1. surface reaction NH(ads) → H(ads) + N(ads) on Si-terminated TaSi2(10-12): r²SCAN+rVV10//rev-vdW-DF2 (remark: not checked against measurements; the surface itself rearranges) reaction energy (each species adsorbed separately) 0.23 eV
2. gas-phase negative ion formation via e⁻ + ZrF(OH)2 → Zr(OH)2⁻ + F: ωB97M-V//ωB97X-D3(BJ) (remark: not checked against measurements) thermochemical threshold energy at 0 K 6.35 eV
3. *Al(CH3CH(CH2)CH3)3F + *RuF4 → *Al(CH3CH(CH2)CH3)2F + *Ru(CH3CH(CH2)CH3)F4 over RuAl(100) (Al-terminated): rev-vdW-DF2 (remark: this method missed its lab check; the barrier may be too low, as DFT didn't follow the whole path) activation barrier from the separately adsorbed reactants 1.09 eV
4. a-SiO2 with an OH site density of 4.1 sites/nm², reaction [CH3O3S]* + Mo(CO)6 → [CH3O3S]Mo(CO)5* + CO at a full inhibitor layer of methanesulfonic acid (bound by MeSO3H + OH* → CH3SO3* + H2O; 3.4 per nm²), less one molecule per cell,, A = 1.45 nm² per cell: r²SCAN+rVV10 (remark: one patch of a glass that a learned potential made; the slab has a lower form) reacting Mo-O distance at the transition state 2.84 Å, reacting Mo-C distance at the transition state 3.03 Å
5. ligand-exchange pathway from CuCl + BH3 to CuH + BH2Cl in the gas phase: PW6B95-D3(BJ)//ωB97X-D3(BJ) (remark: not checked against measurements) reaction enthalpy at 298 K 17.4 kJ/mol
6. surface step WO2(CH3)Cl* + H* → WO2Cl* + CH4* on the (110) face of tungsten: RPBE//rev-vdW-DF2 (remark: the saddle is only one stage's, and another may be higher; DFT didn't follow the whole path) activation barrier from the separately adsorbed reactants 1.67 eV
7. a Si dangling bond (backed by two Si and one O) near the interface of HfO2/SiO2 on Si(001), 0.5 Å into the Si from interface 4, the lower (001) face of Si against SiO2, total charge 0, reaction: Si-H + H2O → Si-OH + H2: r²SCAN+rVV10 (remark: one path at one site in one model; not checked against measurements) energy of the initial state relative to the neutral passivated site alone and H2O in the gas -1.58 eV
8. H-terminated Si(111) (one H per top-layer Si atom), O atom (in C2H5O2; bonded to C, and to Si of the surface) of reacted acetic acid (turned into C2H5O2 (with H from the slab, on Si)), coverage = 0.87/nm2: HSE06 ΔSCF on r²SCAN+rVV10 geometries (remark: other products may be lower) core-level O 1s binding energy (from the vacuum level of the adsorbate-free surface, calibrated to one measured line) 536.36 eV
9. P42/nmc-phase HfO2 whose cation sites are 3.12% Ca and whose O sites are 1.56% vacant, the vacancies compensating the dopant, in-plane lattice fixed to the polar phase's (111) plane at 0% biaxial strain, most stable orientation of this phase, one Hf31CaO63 special quasirandom structure: r²SCAN+rVV10 (remark: the tetragonal cell is distorted, and is tetragonal only on average) volume per cation site 33.21 Å³, mean in-plane stress (positive if tensile) 0.1 GPa
10. Yb-doped wurtzite AlN with Yb on 4.17% of cation sites, σ = 0, single SQS configuration, Al46Yb2N48: LDA (remark: the same calculation in r2SCAN+rVV10 missed its lab check) optical permittivity perpendicular to c 4.59, optical permittivity along c 4.79
11. O vacancy that has trapped two H in amorphous In–Ga oxide of composition In:Ga = 2:1: r2SCAN (remark: a learned potential made the glass; not checked against measurements; only 4 of 8 sites gave a value) standard deviation over sites of the reaction energy per H of filling the vacancy from H2 gas (charge 0 when empty and 0 when filled, Fermi level at the conduction band minimum) 0.16 eV, standard deviation over sites of the reaction energy per H of filling the vacancy from H2 gas (charge +2 when empty and 0 when filled, Fermi level at the conduction band minimum) 0.16 eV
12. perovskite BaTiO3 supercell of 8 formula units with 1 Ti replaced by Al and another 1 by Ta, most stable arrangement identified, unstressed, Cm (No. 8), pseudo-cubic frame a ≤ b ≤ c, mechanically clamped monodomain at 0 K: PBEsol (remark: the same calculation in r2SCAN+rVV10 missed its lab check; seems to include a switch that may be irreversible; the cell is polar, so this may be a frozen ferroelectric's response) permittivity between fields of ±1 MV/cm (along b) 108, polarization induced by 1 MV/cm (along b, in the stiffer sense) 5.28 μC/cm², energy density stored at 1 MV/cm (along b, in the stiffer sense) 2.52 J/cm³, polarization induced by 1 MV/cm (along b, in the softer sense) 13.76 μC/cm², energy density stored at 1 MV/cm (along b, in the softer sense) 5.84 J/cm³
13. wurtzite gallium(III) nitride in P6_3mc, Si_N, charge 0, spin 1/2, about C1 symmetry, nucleus: Ga with 4 N at 1.93 to 1.95 Å, 4.99 Å from the atom with the most spin: PBEsol on HSE06 geometries (remark: the isotropic part lacks core polarization) isotropic ⁶⁹Ga hyperfine coupling a 31.0 MHz, axial ⁶⁹Ga hyperfine coupling b (A∥ = a + 2b) 3.92 MHz
14. SiCl4 adsorbed on Pt(111), with a quarter layer of O in fcc hollows (2×2), coverage 0.94 per nm², intact: rev-vdW-DF2 (remark: not checked against measurements; partly dissociated, with a bond stretched by over 18%; at best metastable, as a reacted form is lower in r2SCAN+rVV10; a bond of the surface opens) adsorption energy (negative if bound) -0.51 eV
15. pristine Cu(111), reaction [C6H6N]* + RuCp2 → C5H5* + [C6H6N]Ru(C5H5) (RuCp2 = bis(cyclopentadienyl)ruthenium) at a full inhibitor layer of aniline (bound by aniline → C6H6N* + ½ H2; 5.4 per nm²), less one molecule per cell,, A = 1.48 nm² per cell: rev-vdW-DF2//r²SCAN+rVV10 (remark: not checked against measurements) reaction energy (from the separated reactants to the separated products) 2.41 eV
16. (10-10)-plane 180° domain wall of wz-MgTe, zigzag inversion domain boundary of IDB* type, (0001) biaxial strain of -3%: LDA on r²SCAN+rVV10 geometries (remark: not checked against measurements) wall energy 90.4 mJ/m², barrier for the whole wall to move one step 208.2 mJ/m²
17. dopant–vacancy pair (La on the Hf site, O vacancy) at the head-to-tail 90° (011) domain wall in the Pca21 phase of Hf0.5Zr0.5O2, a twin that exchanges b and c, by the operation (a,c,b), cations ordered in planes that alternate along a, charge +1, defect at (0, 0, 0) and (0.25, -0.25, -0.25) of the non-polar parent's cell, 3-fold O site, one defect per 75 Å² of wall: r²SCAN on r²SCAN+rVV10 geometries (remark: not checked against measurements; the periodic cell distorts the wall's potential step; uncorrected for its images' field, which can attract the wall) size of its energy difference between the two domains 0.001 eV
18. Si(001)-2x1:Cl, reaction SiH4(g) + Cl* → H* + SiH3Cl(g) (exchange with a surface group; the two bonds swap partners) at a surface Ge atom next to Ge, A = 2.36 nm² per surface cell: ωB97M-V//r²SCAN+rVV10 (remark: not checked against measurements; includes a rearrangement after desorption; other bonds change too) desorption energy of the gaseous product 0.04 eV
19. interstitial C near the interface of SiO2 with the polar 4H-SiC faces, (0001) and (000-1), 0.7 Å into the 4H-SiC from interface 2, the C face, (000-1), of 4H-SiC against SiO2, bonded to 1 C + 3 Si at charge +2, bonded to 1 C + 1 H + 2 Si at charge -2: HSE06 (remark: one site in one model) net spin moment (charge state +2) 0.00 μB, length of the C atom's shortest bond, to C (charge state +2) 1.379 Å, intrinsic atomic orbital (IAO) charge of the C atom (charge state +2) -0.71 e
20. YAl3N4 in Cm, Ru_i, alloy with ordered site occupancies: r2SCAN Bader charge of the Ru atom (defect charge 0) -0.52 e, Bader charge of the Ru atom (defect charge -1) -1.00 e, Bader charge of the Ru atom (defect charge -2) -1.45 e
21. SiClF3–MoSi2(110) adsorption system (tetragonal substrate, molybdenum/silicon surface termination): RPBE//rev-vdW-DF2 (remark: the same calculation in rev-vdW-DF2 missed its lab check) adsorption energy (negative if bound) 0.18 eV, formation energy (against HF(g), SiH4(g), HCl(g) and H2(g)) -3.98 eV
22. the reaction Al(CH3)F* → AlF* + CH3* on Al/Rh-terminated RhAl(110): r²SCAN+rVV10//rev-vdW-DF2 (remark: this method puts whole depositions too far uphill) reaction energy (each species adsorbed separately) 0.07 eV
23. HfSe2 monolayer on a polar CuInP2Se6 monolayer, √3×√3 supercell stacked on 1×1 with a 30° rotation, lattice mismatch taken up by the polar layer, whose dipole points towards the HfSe2 on its side with Cu: HSE06 on r²SCAN+rVV10 geometries (remark: not checked against measurements) valence band offset (HfSe2's edge minus the polar layer's) 0.090 eV, valence band edge of HfSe2 relative to the vacuum below the polar layer -6.424 eV, conduction band offset (HfSe2's edge minus the polar layer's) -0.625 eV, conduction band edge of HfSe2 relative to the vacuum below the polar layer -5.141 eV
24. (111)-oriented CaF2 surface, ligand transfer F* + SiCl4 → Cl* + SiFCl3, which hands Cl to a top Ca atom (originally bonded to 7 F), surface area of 1.52 nm² per cell: transition-state theory on rev-vdW-DF2//r²SCAN+rVV10 (remark: r2SCAN+rVV10 missed its lab check on barriers; this method's largest rise lies between other states) log10 of the rate of crossing the barrier in s⁻¹ (from the gas at 1 Torr, per free site, 150 °C) -1.2, log10 of the rate of crossing the barrier in s⁻¹ (from the gas at 1 Torr, per free site, 250 °C) -0.8, log10 of the rate of crossing the barrier in s⁻¹ (from the gas at 1 Torr, per free site, 350 °C) -0.4, log10 of the rate constant of crossing the barrier in s⁻¹ (from the adsorbed state, 150 °C) 7.8, log10 of the rate constant of crossing the barrier in s⁻¹ (from the adsorbed state, 250 °C) 8.7, log10 of the rate constant of crossing the barrier in s⁻¹ (from the adsorbed state, 350 °C) 9.3